First-principles data

Q: What does r2SCAN give for an O atom (bonded to 1 In and 2 Ga; 3.28 Å from the defect) at an O vacancy (charge +2; the missing O was bonded to 2 In and 2 Zn; nearest metals In at 2.0 Å, Zn at 2.5 Å, In at 2.6 Å, Zn at 3.1 Å and Zn at 3.3 Å) in low-density amorphous InGaZnO4 (5.53 g/cm³) (remark: not checked against measurements; a learned potential made the glass; includes a lasting rearrangement of the glass; without the cell's charged background, about 0.2 eV higher per unit of positive charge; with the core hole its sign may differ)?
A: The initial-state O 1s binding-energy shift (relative to its element's mean in the defect-free film) is 0.36 eV and the initial-state O 1s binding-energy shift (relative to the same atom without the defect) is -0.16 eV.